DFT results

compound	symmetry	functional	average volume per atom [A^3/atom]
monoclinic Mg₃AlScO₆ (magnesium aluminum scandium oxide)	Cm	DFT (PBEsol)	11.5
tetragonal Hf₂TiSiO₈	I4̄m2	DFT (PBEsol)	11.5
rhombohedral LuSbO₃	R3̄	MACE-MPA-0+D3(BJ) (machine-learned potential)	15.3
orthorhombic Sn₅PbS₄Se₂	Amm2	DFT (PBE)	26.8